Calculated properties

DFT-PBEsol run on TiSi2O6 in C2, no. 5, +0.5% (100) biaxial strain finished: volume = 14.9 Å³ per atom